DFT results

Within MACE-MPA-0 (machine-learned potential), Nb3Zn2In (space group No. 123) is found to have an enthalpy of formation of -0.04 eV/atom.

HfSi3CGe3 (space group No. 25) was studied in LAK, where its enthalpy of formation equals 0.12 eV/atom.